Simulation summary

When tetragonal Br4ClInK2 [I4mm] is calculated with r2SCAN, the formation enthalpy is -1.63 eV/atom. We ran SCAN+rVV10 on hexagonal titanium(III) nitride [P-6m2] and found that its formation enthalpy is -1.71 eV/atom. Measurements on TiN (Fm-3m) find a formation enthalpy of -337.86 kJ/mol (298 K). When In2Ga5As5Sb2 [R3m] is calculated with SevenNet-0 (machine-learned potential), the formation enthalpy is -0.24 eV/atom. When trigonal Al3As6Ga2In [P3m1] is calculated with AM05, the formation enthalpy is -0.35 eV/atom. When ZnAs2 [I4122] is calculated with PBEsol, the formation enthalpy is -0.06 eV/atom. In the lab, ZnAs2 (P21/c) shows a formation enthalpy of -10 kcal/mol (298 K). We ran SCAN+rVV10 on hexagonal FeSbTa [P63mc] and found that its formation enthalpy is 0.00 eV/atom. When Sn2C3 [Imma] is calculated with optB88-vdW (remark: doubtful: it includes the strain energy of another functional's geometry), the formation enthalpy is 1.12 eV/atom. We ran r2SCAN+rVV10+SOC on SrPdPb3 [I4mm] and found that its formation enthalpy is -0.46 eV/atom. We ran SCAN+rVV10 on rhombohedral C2Mo2V [R-3m] (remark: doubtful: it includes the strain energy of another functional's geometry) and found that its formation enthalpy is -0.26 eV/atom. We ran PBEsol on monoclinic BrH3NNa [P21] and found that its formation enthalpy is -0.82 eV/atom. We ran RPA@r2SCAN on tetragonal Ge2Mo5V [P-4m2] and found that its formation enthalpy is -0.24 eV/atom. We ran HSE06 on orthorhombic Au7Cu [Fmmm] and found that its formation enthalpy is -0.02 eV/atom. When CaAu4Sb2 [R-3m] is calculated with r2SCAN, the formation enthalpy is -0.33 eV/atom. We ran r2SCAN on TaIr2 [Cmcm] and found that its formation enthalpy is -0.65 eV/atom. We ran r2SCAN on orthorhombic Cu2SiTe4Zn [Aem2] and found that its formation enthalpy is -0.17 eV/atom. When PtFeP2 [P21/m] is calculated with SCAN+rVV10 (remark: doubtful: it includes the strain energy of another functional's geometry), the formation enthalpy is -0.42 eV/atom. When trigonal Mo2Se8Sn [P-3m1] is calculated with r2SCAN+D3(BJ), the formation enthalpy is -0.01 eV/atom. When tetragonal Ru2WZn [P4/mmm] is calculated with r2SCAN-L, the formation enthalpy is -0.10 eV/atom. We ran PBEsol on double perovskite CaIrO6Sr2 (remark: not the ground state) and found that its formation enthalpy is -2.21 eV/atom. We ran PBEsol on monoclinic LaNi4Y2Zn2 [C2/m] and found that its formation enthalpy is -0.42 eV/atom. When monoclinic ordered Mg0.25Cd0.75Se [C2/m] is calculated with HSE06, the formation enthalpy is -0.79 eV/atom. We ran vdW-DF on triclinic ordered Mg0.5Zn0.25Cd0.25O [P1] (P1 order) (remark: doubtful: it includes the strain energy of another functional's geometry) and found that its formation enthalpy is -2.07 eV/atom. When hexagonal Mo2S8TaTi [P-6m2] is calculated with HSE06+D3(BJ) (remark: doubtful: it includes the strain energy of another functional's geometry), the formation enthalpy is -1.16 eV/atom. We ran LDA on cubic Co4ReTi [F-43m] (remark: doubtful: it includes the strain energy of another functional's geometry) and found that its formation enthalpy is -0.10 eV/atom. When monoclinic Cs2FN2 [C2/m] is calculated with LDA (remark: doubtful: it includes the strain energy of another functional's geometry), the formation enthalpy is -1.33 eV/atom. We ran PBEsol on tetragonal AlAuTe4Zn [I-4] and found that its formation enthalpy is -0.15 eV/atom. When tetragonal Ni3Pt5Si4 [I-42m] (I-42m order with 58% unlike pairs) is calculated with optPBE-vdW, the formation enthalpy is -0.53 eV/atom. When tetragonal AlCoCuRu [P4mm] is calculated with PET-OMat-S (machine-learned potential), the formation enthalpy is -0.08 eV/atom. We ran r2SCAN on In2SnC [P63/mmc] and found that its formation enthalpy is 0.61 eV/atom. When orthorhombic AgTe2Zn [Amm2] is calculated with HSE06 (remark: doubtful: it includes the strain energy of another functional's geometry), the formation enthalpy is -0.23 eV/atom. We ran r2SCAN+D3(BJ) on trigonal tantalum(IV) oxide [P-3m1] and found that its formation enthalpy is -2.47 eV/atom. When monoclinic PbS5Sn4 [C2/m] is calculated with PBEsol, the formation enthalpy is -0.47 eV/atom.